First-principles data

At the rev-vdW-DF2//r²SCAN+rVV10 level, dicarbonyl(methylcyclopentadienyl)(nitrosyl)molybdenum adsorbed on a full inhibitor layer of acetic acid (bound by AcOH → C2H3O2* + ½ H2; 7.4 per nm²), less one molecule per cell, on bare W(110) (1.48 nm² cell) (remark: not checked against measurements) shows a molecular adsorption energy (negative if bound) of -0.42 eV. According to r²SCAN+rVV10, HfCl4 adsorbed on a full inhibitor layer of butanal (bound by butanal → C4H8O*; 0.9 per nm²) on amorphous Si3N4 with 4.3 NH2 and 4.3 NH per nm² (1.16 nm² cell) (remark: not checked against measurements; one patch of a glass that a learned potential made; the slab has a lower form) has a molecular adsorption energy (negative if bound) of -1.92 eV. At the optB88-vdW//r²SCAN+rVV10 level, methoxytrimethylsilane adsorbed on methylated amorphous SiO2 (a model of SiOCH), with 2.8 Si-CH3 and 1.4 OH per nm² (1.45 nm² cell) (remark: not checked against measurements; one patch of a glass that a learned potential made; the slab may have a lower form) shows a molecular adsorption energy (negative if bound) of -1.08 eV. At the r²SCAN+rVV10 level, tricarbonyl(cycloheptatriene)molybdenum adsorbed on a full inhibitor layer of aniline (bound by aniline → C6H6N* + ½ H2; 2.6 per nm²), less one molecule per cell, on bare Mo(110) slab (1.54 nm² cell) (remark: not checked against measurements; the adsorbed molecule has taken so much charge that it has all but reacted) shows a molecular adsorption energy (negative if bound) of -5.34 eV. At the rev-vdW-DF2//r²SCAN+rVV10 level, AlCl3 adsorbed on a full inhibitor layer of aniline (bound by aniline → C6H6N* + ½ H2; 1.9 per nm²), less one molecule per cell, on bare Ru(0001) slab (1.57 nm² cell) (remark: not checked against measurements) shows a molecular adsorption energy (negative if bound) of -2.47 eV. At the optB88-vdW//r²SCAN+rVV10 level, bis(ethylcyclopentadienyl)ruthenium adsorbed on a full inhibitor layer of butylphosphonic acid (bound by BuPO3H2 → PC4H10O3* + ½ H2; 5.4 per nm²), less one molecule per cell, on bare Cu(111) slab (1.48 nm² cell) (remark: not checked against measurements; the reference layer relaxed to a lower form) shows a molecular adsorption energy (negative if bound) of -0.69 eV. At the r²SCAN+rVV10 level, tetrakis(dimethylamido)hafnium adsorbed on a full inhibitor layer of butanal (bound by butanal → C4H7O* + ½ H2; 5.6 per nm²), less one molecule per cell, on bare TiN(100) (1.78 nm² cell) (remark: not checked against measurements) shows a molecular adsorption energy (negative if bound) of -0.84 eV.